| Crystal | System | Theory | Remark | Thermochemical threshold energy at 0 K [eV] |
|---|---|---|---|---|
| the gas-phase dissociative electron attachment e⁻ + MgBr(NH2) → MgBr⁻ + NH2 | - | B2GP-PLYP-D3(BJ)//ωB97X-D3(BJ) | not checked against measurements | 1.91 |
| dissociative electron ionisation of an isolated CrCl₃ molecule giving neutral CrCl₂, Cl⁺ and 2 outgoing electrons | - | PBE0-D3(BJ)//ωB97X-D3(BJ) | not checked against measurements | 15.93 |
| gas-phase dissociative electron attachment e⁻ + n-C6H14 → nPr⁻ + nPr | parent molecule: hexane | r2SCAN-D4//ωB97X-D3(BJ) | not checked against measurements | 3.53 |
| SiBrI₂⁺ + Cl + 2e⁻ channel in electron ionization of gaseous SiClBrI₂ | - | r2SCAN-D4//ωB97X-D3(BJ) | not checked against measurements | 11.64 |
| gas-phase dissociative ionization e⁻ + Sc(SiMe3)Cl2 → Sc(SiMe3)Cl + Cl⁺ + 2 e⁻ | - | r2SCAN-D4//ωB97X-D3(BJ) | not checked against measurements | 18.31 |
| gas-phase dissociative electron attachment e⁻ + ZrCl(NMe2)2 → Zr(NMe2)2 + Cl⁻ | - | r2SCAN-D4//ωB97X-D3(BJ) | not checked against measurements; a ground state's spin is unsure | 1.92 |
| gas-phase dissociative ionization e⁻ + GeMe2(CF3) → GeMe2 + CF3⁺ + 2 e⁻ | - | B2GP-PLYP-D3(BJ)//ωB97X-D3(BJ) | not checked against measurements; a structure keeps a stray imaginary mode | 11.18 |
| the gas-phase ion-pair formation e⁻ + Hf(EtCp)(NMe2) → Hf(NMe2)⁺ + EtCp⁻ + e⁻ | - | B2GP-PLYP-D3(BJ)//ωB97X-D3(BJ) | not checked against measurements | 8.30 |
| gas-phase dissociative ionization e⁻ + GeMe2(NH2)2 → GeMe(NH2)2⁺ + CH3 + 2 e⁻ | - | r2SCAN-D4//ωB97X-D3(BJ) | not checked against measurements | 9.00 |
| the gas-phase dissociative ionization e⁻ + BMe(OEt) → BMe⁺ + OEt + 2 e⁻ | - | PBE0-D3(BJ)//ωB97X-D3(BJ) | not checked against measurements; a structure keeps a stray imaginary mode | 13.31 |
| gas-phase ion-pair formation e⁻ + AlMeBr → AlMe⁺ + Br⁻ + e⁻ | - | ωB97M-V//ωB97X-D3(BJ) | not checked against measurements | 7.26 |
| gas-phase dissociative ionization e⁻ + GeMeI3 → GeMeI2⁺ + I + 2 e⁻ | - | r2SCAN-D4//ωB97X-D3(BJ) | not checked against measurements | 9.78 |
| F⁺ + CHFC + 2e⁻ channel in electron ionization of gaseous CHF=CF | parent molecule: 1,2-difluorovinyl radical | PBE0-D3(BJ)//ωB97X-D3(BJ) | not checked against measurements | 22.06 |
| the gas-phase dissociative electron attachment e⁻ + Me2O → OCH3⁻ + CH3 | parent molecule: dimethyl ether | ωB97M-V//ωB97X-D3(BJ) | not checked against measurements | 2.02 |
| the gas-phase dissociative electron attachment e⁻ + ZnH(SiMe3) → Zn(SiMe3) + H⁻ | - | r2SCAN-D4//ωB97X-D3(BJ) | not checked against measurements | 2.44 |
| SnF₃(NH₃)⁺ + F + 2e⁻ channel in electron ionization of gaseous SnF₄(NH₃) | - | ωB97M-V//ωB97X-D3(BJ) | not checked against measurements | 12.54 |
| gas-phase dissociative ionization e⁻ + Mo(CO)2(CNMe) → Mo(CO)2 + CNMe⁺ + 2 e⁻ | CNMe: methyl isocyanide | ωB97M-V//ωB97X-D3(BJ) | not checked against measurements; a ground state's spin is unsure | 13.74 |
| dissociative electron ionisation of an isolated Ta(GeH₃)Cl₄ molecule giving neutral Ta(GeH₃)Cl₃, Cl⁺ and 2 outgoing electrons | - | ωB97M-V//ωB97X-D3(BJ) | not checked against measurements | 16.77 |
| gas-phase dissociative electron attachment e⁻ + SnCl2(NHMe2) → SnCl(NHMe2) + Cl⁻ | - | r2SCAN-D4//ωB97X-D3(BJ) | not checked against measurements | 0.62 |
| the gas-phase ion-pair formation e⁻ + AlMe(nPr) → AlMe⁺ + nPr⁻ + e⁻ | - | r2SCAN-D4//ωB97X-D3(BJ) | not checked against measurements | 9.52 |
| gas-phase dissociative ionization e⁻ + CoH(chd) → CoH + chd⁺ + 2 e⁻ | chd: 1,3-cyclohexadiene | PBE0-D3(BJ)//ωB97X-D3(BJ) | not checked against measurements | 9.52 |
| electron-impact ion-pair formation from gas-phase Li(OH) giving Li⁺ + OH⁻ | - | PBE0-D3(BJ)//ωB97X-D3(BJ) | not checked against measurements | 8.09 |
| SrBr(g) + e⁻ → Sr(g) + Br⁻(g) | - | B2GP-PLYP-D3(BJ)//ωB97X-D3(BJ) | not checked against measurements | 0.50 |
| gas-phase dissociative ionization e⁻ + PhCN → Ph + CN⁺ + 2 e⁻ | parent molecule: benzonitrile | CCSD(T)//ωB97X-D3(BJ) | - | 19.73 |